Computed values

Calculations on RbMg2AsSe [I-4m2] (-1.5% biaxial strain in the (001) plane) with HSE06 yield a calculated Eg of 1.47 eV.
Calculations on Co6TiSiGe5 [No. 183] with LDA yield a DOS within ~0.4 eV of EF of 0.786 states/eV per atom and a largest local magnetic moment (spin contribution) of 0.000 Bohr magnetons.
With TPSS, we obtain for α-GdB3O6 a largest local magnetic moment (spin contribution) of 6.710 Bohr magnetons.
With PET-MAD-S 1.6 (machine-learned potential), we obtain for Pd [Fm-3m] a B0 of 174 GPa. Experimentally, it has a bulk modulus of 180.8 GPa (fcc).
With rSCAN, we obtain for rock salt LiF (P = 7.5 GPa) a calculated minimum direct band gap of 11.48 eV. Measurements on LiF (Fm-3m) at ambient pressure find a band gap of 13.7 eV (single crystal, optical absorption).
Calculations on AgSbPCl [Amm2] with PBE+D2 yield a calculated Eg of 0.00 eV.
Calculations on a freestanding sheet of ReNbS2Te2 with HSE06 (remark: doubtful) yield an EA of 3.44 eV.
Calculations on L12 TiNi3 [No. 221] with SevenNet-l3i5 (machine-learned potential) yield an enthalpy of formation of -0.48 eV atom⁻¹. Measurements on TiNi3 (P63/mmc) find a formation enthalpy of -140.16 kJ/mol (298 K).